DFT results

## aluminum nitride AlN, Hf_Al–V_Al center, charge 0, spin 1, about Cs symmetry, nucleus: N with 4 Al at 1.89 to 1.90 Å, 2.89 Å from the atom with the most spin, mean of 2 alike
HSE results
isotropic hyperfine parameter A_iso of ¹⁴N: 1.84 MHz
¹⁴N anisotropic hyperfine constant b (A∥ = a + 2b): 0.97 MHz
CQ(¹⁴N): -0.06 MHz
Voronoi spin population of the atom: 0.032 electrons
integrated s spin density inside the atomic PAW sphere: 0.002 electrons
atomic p spin population ρp (PAW sphere): 0.024 electrons